First-principles data

Compound; Space group; System; Method; Remark; Surface energy per unit area [J/m^2]
(110) La3GaO surface; P4/mmm; thickness t = 10.7 Å; PBEsol; -; 0.77
(110) TiPdSi surface; Pnma; thickness t = 6.4 Å; r2SCAN+D3(BJ); doubtful: it includes the strain energy of another functional's geometry; 2.61
Bi2InO4F; C2/m; (010) surface, 8.5 Å film; vdW-DF-cx; doubtful: it includes the strain energy of another functional's geometry; 1.40
Ir4Ni; R-3m; (0001) surface, 10.7 Å film; PBEsol; -; 2.82
(001) V2MoO6 surface; P42/mnm; thickness t = 8.2 Å; r2SCAN; doubtful: it includes the strain energy of another functional's geometry; 1.26
(110) Ir3Se2Te4 surface; C2/m; thickness t = 7.7 Å; PBEsol; -; 1.25
(100) Zn5SeTe4 surface; I-4m2; thickness t = 4.2 Å; HISS; doubtful: it includes the strain energy of another functional's geometry; 0.26
(100) CaIrFeGe2 surface; I-4m2; thickness t = 4.1 Å; HSE06; doubtful: it includes the strain energy of another functional's geometry; 1.02
MnCoPtAl; F-43m; (110) surface, 4.2 Å film; PBEsol; -; 2.12
(0001) W3Mo2 surface; R-3m; thickness t = 13.6 Å; LDA; doubtful: it includes the strain energy of another functional's geometry; 3.81
(11-20) MgBiO3 surface; R-3; thickness t = 5.6 Å; MACE-MPA-0 (machine-learned potential); -; 0.47
ScTi2Ga4; I4/mmm; (101) surface, 8.3 Å film; PBEsol; -; 1.61
(110) YScAgCu surface; P4mm; thickness t = 4.8 Å; r2SCAN; -; 1.15
(001) Sc2InN surface; Cmcm; thickness t = 9.0 Å; AM05; doubtful: it includes the strain energy of another functional's geometry; 1.15
(100) Pt3Pd7 surface; C2/m; thickness t = 6.9 Å; HSE06; doubtful: it includes the strain energy of another functional's geometry; 1.73
(110) Ca3Mg4La surface; P4/mmm; thickness t = 13.8 Å; r2SCAN+SOC; doubtful: it includes the strain energy of another functional's geometry; 0.68
Fr2RbLuF6; Fm-3m; (110) surface, 13.6 Å film; r2SCAN; -; 0.27
(010) YNiZn3 surface; P21/m; thickness t = 8.0 Å; LDA; doubtful: it includes the strain energy of another functional's geometry; 1.47
(001) calcium metagermanate surface; C2/c; thickness t = 10.7 Å; rigid-ion Morse (force field); -; 1.14
(010) LaPSe surface; Pnma; thickness t = 11.6 Å; PBEsol; -; 1.04
(10-10) PtCu2 surface; P-3m1; thickness t = 11.6 Å; HSE12s; doubtful: it includes the strain energy of another functional's geometry; 1.77
(11-20) In4GaAsSb4 surface; R3m; thickness t = 4.5 Å; r2SCAN; -; 0.38
(110) MgScPtAu surface; F-43m; thickness t = 4.6 Å; MACE-MPA-0 (machine-learned potential); -; 0.96
LaPtGe2; Cmcm; (001) surface, 8.8 Å film; HISS; doubtful: it includes the strain energy of another functional's geometry; 1.06
BaIn2Ga; Amm2; (010) surface, 12.6 Å film; HSEsol; doubtful: it includes the strain energy of another functional's geometry; 0.55
Ta8Zn; I4/mmm; (100) surface, 9.6 Å film; PBEsol; -; 3.04
(110) MgYNiCu surface; F-43m; thickness t = 6.9 Å; HISS+SOC; doubtful: it includes the strain energy of another functional's geometry; 1.08
YRe4Si2; P42/mnm; (001) surface, 6.2 Å film; PET-MAD-S 1.6 (machine-learned potential); -; 3.05
Sc5Al3; I4/mmm; (100) surface, 6.5 Å film; HSE06; doubtful: it includes the strain energy of another functional's geometry; 1.33
(100) YCo2BGe surface; I4mm; thickness t = 3.7 Å; PBEsol; -; 2.23
(10-11) CaIr2O6 surface; P-31m; thickness t = 13.2 Å; PBEsol; doubtful; 0.91
(100) SrPd2Si2 surface; I4/mmm; thickness t = 8.5 Å; r2SCAN; -; 1.09